Na3LuV2O8 in #14
functional: PBE+U
largest local spin magnetic moment μ_spin: 0.000 Bohr magnetons

CsMgGdS3 in #63
functional: PBE+U
largest local spin magnetic moment μ_spin: 6.860 Bohr magnetons

HfVO4 in #115, at the lattice parameters of HfSnO4
functional: r²SCAN
largest local spin magnetic moment μ_spin: 1.118 Bohr magnetons

Cr11MnAsP6 in #6
functional: GGA-PBE
largest local spin magnetic moment μ_spin: 1.630 Bohr magnetons